Formula & Space group & System & Method & Remark & Result \\
\hline
Y2PtIn & P4/mmm & - & r²SCAN & doubtful & mean Fermi speed 4.478 10⁵ m/s \\
Pd4Au3Al & I4/mmm & - & PBEsol & - & D(E) averaged from about 0.2 eV below to about 0.2 eV above EF 0.207 states/eV per atom; polycrystalline shear modulus in the Voigt-Reuss-Hill approximation 49.89 GPa; E_Hill 137.4 GPa; C11 238.4 GPa; C12 135.1 GPa; C13 178.2 GPa \\
kesterite-type CZGS & - & biaxially strained by -3% in the (110) plane & HSE06 & without LO-TO splitting & maximum zone-center phonon frequency (no LO-TO splitting) 403 1/cm \\
HfTa2Nb3C6 & P4/mmm & - & PBEsol & - & D(E) averaged from about 0.4 eV below to about 0.4 eV above EF 0.332 states/eV per atom; polycrystalline shear modulus in the Voigt-Reuss-Hill approximation 218.6 GPa; E_Hill 532.9 GPa; C11 586.8 GPa; C12 241.4 GPa; C13 116.7 GPa \\
ordered GeS0.5Se1.5 & P-3m1 & - & HSE06 & doubtful: it includes the strain energy of another functional's geometry & formation energy per atom -0.10 eV/atom \\
Hf2CN4 & P-3m1 & - & HSE06 & - & calculated min. direct gap 3.873 eV \\
EuTi2Ir2 & I4/mmm & on the lattice of CaTi2Ir2 & LDA (VWN) & - & total magnetic moment per atom 1.42 μB per atom \\
ordered Hf0.5Ti0.5SeTe & P2/m & under uniaxial strain of +2% in the [010] direction & rVV10 & - & D(E) averaged from about 0.2 eV below to about 0.2 eV above EF 0.311 states/eV per atom; energy relative to the unstrained structure 1.621 meV/atom; σ (uniaxial, tension positive) 1.104 GPa \\
Al3B3As4Sb2 & P3m1 & - & SG4 & - & C44 29.90 GPa; Poisson's ratio (Hill) 0.294; empirically estimated Vickers hardness 5.963 GPa; longitudinal sound speed in the polycrystalline material 5.391 km/s; aggregate shear-wave velocity VS 2.912 km/s; Debye characteristic temperature from elastic data 359.4 K \\
NbMoSi4 & P4/mmm & - & WC & - & D(E) averaged from about 0.2 eV below to about 0.2 eV above EF 0.248 states/eV per atom \\
Ba2CrO4 & I4/mmm & - & PBEsol+SOC & - & calculated bandgap energy 0.00 eV \\
Ta2NbWC3 & R3m & - & r²SCAN & - & D(E) averaged from about 0.2 eV below to about 0.2 eV above EF 0.340 states/eV per atom \\